Ta-Nb-Mn compound TaNb2Mn3 (space group P4/mmm, no. 123), (110) surface, 8.6 Å thick layer
functional: GGA-PBEsol
density of states within about 0.2 eV of the Fermi level: 0.837 states/eV per atom
spin polarisation near the Fermi level: -25.92 %
largest spin moment on one atom: 1.395 μB

Mg-Hf-Bi compound MgHfBi (space group P4/nmm, no. 129), (100) surface, 8.7 Å thick layer
functional: r²SCAN+SOC
density of states within about 0.2 eV of the Fermi level: 0.377 states/eV per atom

Hf-Fe-Ir-Ga compound HfFeIrGa (space group F-43m, no. 216), (110) surface, 4.3 Å thick layer
functional: r²SCAN+SOC
density of states within about 0.2 eV of the Fermi level: 0.720 states/eV per atom
largest spin moment on one atom: 2.539 μB
largest orbital moment on one atom, in size: 0.060 μB

Pt-Pd compound Pt2Pd5 (space group C2/m, no. 12), (001) surface, 12.2 Å thick layer
functional: GGA-PBEsol
density of states within about 0.2 eV of the Fermi level: 1.937 states/eV per atom

Pd-Ag compound PdAg2 (space group I4/mmm, no. 139), (001) surface, 5.9 Å thick layer
functional: SCAN+rVV10
density of states within about 0.2 eV of the Fermi level: 0.343 states/eV per atom

Y-Ni-Zn compound Y3Ni2Zn (space group P4/mmm, no. 123)
functional: rVV10
density of states within about 0.2 eV of the Fermi level: 0.760 states/eV per atom

Ta-Co compound Ta8Co (space group I4/mmm, no. 139), (110) surface, 13.5 Å thick layer
functional: GGA-PBEsol
density of states within about 0.2 eV of the Fermi level: 0.939 states/eV per atom

Fe-Co-Ni compound FeCoNi2 (space group P-3m1, no. 164), (11-20) surface, 4.9 Å thick layer
functional: EV93
density of states within about 0.2 eV of the Fermi level: 1.253 states/eV per atom
spin polarisation near the Fermi level: -73.85 %
largest spin moment on one atom: 3.047 μB

Ru-Ir compound RuIr4 (space group I4/m, no. 87), (110) surface, 17.1 Å thick layer
functional: optB88-vdW
density of states within about 0.2 eV of the Fermi level: 1.048 states/eV per atom

Sr-Pt-In compound SrPtIn (space group P2_13, no. 198), (001) surface, 3.5 Å thick layer
functional: r²SCAN
density of states within about 0.2 eV of the Fermi level: 0.907 states/eV per atom

Sc-Pd-Zn compound Sc3Pd2Zn3 (space group P-62m, no. 189)
functional: r²SCAN+D3(BJ)
density of states within about 0.2 eV of the Fermi level: 0.583 states/eV per atom

Co-Al compound Co8Al (space group I4/mmm, no. 139), (101) surface, 9.4 Å thick layer
functional: HSE
density of states within about 0.2 eV of the Fermi level: 0.163 states/eV per atom
spin polarisation near the Fermi level: 58.82 %
largest spin moment on one atom: 2.208 μB

Rh-Pd compound RhPd5 (space group P4/mmm, no. 123)
functional: r²SCAN+SOC
density of states within about 0.2 eV of the Fermi level: 1.839 states/eV per atom

Ti-Fe-Ga compound Ti3Fe4Ga (space group P4/mmm, no. 123), (110) surface, 6.2 Å thick layer
functional: GGA-PBEsol
density of states within about 0.2 eV of the Fermi level: 1.067 states/eV per atom
spin polarisation near the Fermi level: -58.60 %
largest spin moment on one atom: 1.507 μB

Y-Pd-Ag-Ga compound Y4PdAg2Ga (space group R-3m, no. 166), (10-10) surface, 7.2 Å thick layer
functional: optB88-vdW
density of states within about 0.2 eV of the Fermi level: 0.761 states/eV per atom

Sc-Zr-In compound ScZrIn (space group P6_3/mmc, no. 194)
functional: HSE
remark: doubtful: the cells may differ in a second way, such as a distortion that only some of them made, so their differences needn't come from the stated change
density of states within about 0.2 eV of the Fermi level: 1.127 states/eV per atom